Computed values

otherwise clean Si(001)-2×1, reaction Cl* + H* → HCl(g) (recombinative desorption) at facing atoms of two dimer rows (Si-Cl and Ge-H), 2.36 nm² cell; transition-state theory on rev-vdW-DF2//r2SCAN+rVV10 (remark: r2SCAN+rVV10 missed its lab check on barriers; a state with two lone dangling bonds may have a lower, spin-polarized form; the products lie above the transition state); log10 of the rate constant of crossing the barrier in s⁻¹ (400 °C) 2.8; log10 of the rate constant of crossing the barrier in s⁻¹ (600 °C) 5.2; log10 of the rate constant of crossing the barrier in s⁻¹ (800 °C) 6.8; log10 of the rate constant of crossing the barrier in s⁻¹ (1000 °C) 7.8